First-principles data

crystal & space group & theory & average atomic basin volume of nickel from Bader analysis [Å^3] & average atomic basin volume of neptunium from Bader analysis [Å^3] & average atomic basin volume of oxygen from Bader analysis [Å^3] \\
\hline
NiNp$_{3}$O$_{10}$ & P-1 & r2SCAN+U & 8.9 & 14.4 & 14.6 \\